When chlorine substituting for oxygen in amorphous InGaZnO4 with a low density of 5.24 g/cm³ (Fermi level at E_c, μ referenced to ½E[Cl2] and ½E[O2]) is calculated with DFT (r2SCAN) (remark: a learned potential made the glass; not checked against measurements), the SD of E_form over sites (charge state +1) is 0.36 eV.